First-principles data

compound  symmetry  method  remark  formation energy referenced to the R-3m phases of InGeTe and InPbTe [meV atom⁻¹]
In4Pb3GeTe4  Cm  PET-OMAD-S (machine-learned potential)  doubtful: it includes the strain energy of another functional's geometry  3.567
In2PbGeTe2  Cm  HSE06  doubtful: it includes the strain energy of another functional's geometry  -4.382